Calculated properties

We ran HSEsol on post-perovskite CaO3Pt and found that its isotropic modulus of rigidity is 87.4 GPa, its E_iso is 226 GPa, its orientation-averaged Poisson's ratio is 0.295, its C11 is 416 GPa, its C12 is 108 GPa and its C13 is 73.8 GPa.